Computed values

GGA-PBEsol gives CsO₄OsRb (I4̄) a formation energy of -1.4 eV per atom.

GGA-PBEsol gives Cd₂S₂Se₃TeZn₄ (Cm) a formation energy of -0.6 eV per atom.

TPSS predicts that Ag₂Al₆AsP₃Te₄ (Fmm2) (remark: doubtful: it includes the strain energy of another functional's geometry) has a formation energy of -0.4 eV per atom.

PET-OMAD-S (machine-learned potential) predicts that HfPdCuIn (F-43m) has a formation energy of -0.5 eV per atom.

BEEF-vdW gives HfZnZr₄ (P4/mmm) (remark: doubtful: it includes the strain energy of another functional's geometry) a formation energy of -0.1 eV per atom.

r²SCAN gives O₄RuTa (I4₁md) a formation energy of -2.2 eV per atom.

LDA predicts that Co₄Ge₄Sn₂Y (I4̄2m) (remark: doubtful: it includes the strain energy of another functional's geometry) has a formation energy of -0.5 eV per atom.

GGA-PBEsol predicts that Nb₄Pt (C2/m) has a formation energy of -0.2 eV per atom.

SCAN+rVV10 predicts that Bi₃InS₆ (P2₁/m) (remark: doubtful: it includes the strain energy of another functional's geometry) has a formation energy of -0.4 eV per atom.

GGA-PBEsol gives Sc3AuAl2 (P4/mmm) a formation energy of -0.6 eV per atom.

vdW-DF3-opt1 gives Hf₂N₅NbZr₂ (I4mm) (remark: doubtful: it includes the strain energy of another functional's geometry) a formation energy of -1.9 eV per atom.

LDA gives AgAlHg₂S₄ (I4̄2m) (remark: doubtful: it includes the strain energy of another functional's geometry) a formation energy of -0.6 eV per atom.

r²SCAN+rVV10 predicts that CoGaMo (F4̄3m) has a formation energy of -0.1 eV per atom.

GGA-PBEsol predicts that As₂HfMn (P3̄m1) has a formation energy of -0.6 eV per atom.

GGA-PBEsol gives Bi₂ClS₄Sc (C2/m) (remark: doubtful: it relaxed to a cell whose proportions differ from the given one's by over 8%) a formation energy of -1.0 eV per atom.

HSE06 gives Ta₆V₇ (R3̄m) (remark: doubtful: it includes the strain energy of another functional's geometry) a formation energy of -0.1 eV per atom.

LDA predicts that GeSiW (Amm2) (remark: doubtful: it includes the strain energy of another functional's geometry) has a formation energy of 0.0 eV per atom.

r²SCAN predicts that Mg2CdZnO4 (P3m1) has a formation energy of -2.1 eV per atom.

r²SCAN gives AgBa₄In (P4/mmm) a formation energy of -0.3 eV per atom.

r²SCAN predicts that CsF₂Tl (C2/m) has a formation energy of -2.4 eV per atom.

SevenNet-0 (machine-learned potential) gives ordered Mg₀.₅Cd₀.₅CuO₂ (Cmmm) (remark: doubtful: the cell's symmetry or starting geometry may have kept it from a lower structure) a formation energy of -1.1 eV per atom.

PET-MAD-S 1.6 (machine-learned potential) gives ordered ScRu₂Ga₀.₅Al₀.₂₅In₀.₂₅ (I4/mmm) a formation energy of -0.5 eV per atom.

PBEsol+SOC gives ZrPtAl (P-62m) a formation energy of -1.1 eV per atom.

r²SCAN predicts that AsHfRh (Pnma) has a formation energy of -1.1 eV per atom.

r²SCAN gives AlCoMn₂ (P4mm) a formation energy of -0.2 eV per atom.

rVV10 predicts that a sheet of Mn2NiO8 (P-3) (1 layer) has a formation energy of -1.2 eV per atom.

HSE06 predicts that NbPd4 (I4/m) (remark: doubtful: it includes the strain energy of another functional's geometry) has a formation energy of -0.5 eV per atom.

MACE-MPA-0+D3(BJ) (machine-learned potential) gives a two-dimensional crystal of lanthanum iodide (Cmcm) (1-layer) a formation energy of -1.9 eV per atom.

PET-MAD-S 1.6 (machine-learned potential) gives Au₂Cu₃La₂Pt (Cm) a formation energy of -0.5 eV per atom.

HSE06 predicts that MnP-type RhSb (remark: doubtful: it includes the strain energy of another functional's geometry) has a formation energy of -0.7 eV per atom.

vdW-DF2 predicts that ordered Mg₀.₂₅Cd₀.₆₂₅Hg₀.₁₂₅S (Fmm2) has a formation energy of -0.9 eV per atom.

PET-MAD-S 1.6 (machine-learned potential) predicts that Ga₅InMg₆ (C2/m) has a formation energy of -0.1 eV per atom.